Simulation summary

- CaSc$_2$Ga$_3$ (P4/mmm, tetragonal): r2SCAN meta-GGA average volume of calcium atoms by Bader partitioning 14.4 Å3, average volume of scandium atoms by Bader partitioning 12.4 Å3, average volume of gallium atoms by Bader partitioning 27.6 Å3
- Sc$_2$AgIn$_3$ (Pmm2, orthorhombic): r2SCAN meta-GGA K$_0$ 76 GPa
- NaAg$_3$ZrTe$_4$ (P-43m, cubic): r2SCAN+rVV10 density-of-states mass of conduction electrons 3.5 m_e, N$_c$ at 300 K 1.7e+20 per cm³, E$_{CB2}$ − E$_{CB1}$ 0.22 eV, effective hole mass 0.65 m_e, DOS effective mass m*$_{DOS}$ (holes) 1.5 m_e, VB effective density of states at 300 K 4.8e+19 per cm³
- Na$_2$ThSnTe$_4$ (P2/m, monoclinic): r2SCAN+rVV10 minimum Th–Te interatomic distance 3.10 Å, minimum Sn–Te interatomic distance 3.16 Å, minimum Na–Te interatomic distance 3.22 Å